DFT results

compound  case  method  remark  result
alpha-cristobalite SiO2 (101) surface carrying 4.9 × 10¹⁴ single silanols/cm²  band of the Si-O stretch of OH bonded to Si and Ta (mixed with the Si-O stretch of OH bonded to Si; one mode per cell) at the reacting site before the step Ta-O-H* + HfCl4 → Ta-O-HfCl3* + HCl (earlier: TaCl5 binds at O-H and loses Cl as HCl, then H2O replaces the grafted group's Cl with OH, releasing HCl (four times)), slab model with a cell area of 1.6 nm²  DFT-PBEsol  -  d_avg of the bonds involved in the stretching mode 1.645 Å
hydroxylated m-HfO2(-111) surface (OH coverage: 2.3 nm⁻² terminal, 2.3 nm⁻² bridging)  band of the antisymmetric C-H stretch of CH2 bonded to two C (mixed with the antisymmetric C-H stretch of CH2 bonded to C and Si; one mode per cell) at the reacting site after the step O-H* + Si(nPr)Cl3 → O-Si(nPr)Cl2* + HCl, slab model with a cell area of 1.3 nm²  rev-vdW-DF2  the product may have lower forms  d_avg of the bonds involved in the stretching mode 1.104 Å
Si(110) covered with hydrogen except at the reacting site  band of the Si-Cl stretch of Cl bonded to Si (2 modes per cell) at the reacting site after the step SiH2Cl2(g) → SiH2Cl* + Cl* (at two bonded surface atoms (bare Si and bare Ge)), slab model with a cell area of 1.3 nm²  r²SCAN+rVV10  the product may have lower forms  d_avg of the bonds involved in the stretching mode 2.071 Å; longitudinal interatomic force constant (Cartesian IFC) of the bond 13.8 eV/Å²
amorphous InGaZnO4 surface with 6.9 OH groups per nm²  band of the Ga-O stretch of O bonded to Ga and W (mixed with the W-O stretch of O bonded to Ga and W; one mode per cell) at the reacting site after the step O-H* + O-WF5* → (O)2WF4* + HF (earlier: WF6 binds at O-H and loses F as HF), slab model with a cell area of 1.2 nm²  r²SCAN+rVV10  one small patch, and a learned potential made the glass; the product may have lower forms  d_avg of the bonds involved in the stretching mode 1.843 Å; longitudinal interatomic force constant (Cartesian IFC) of the bond 11.1 eV/Å²; share of the assigned vibration in the band 70 %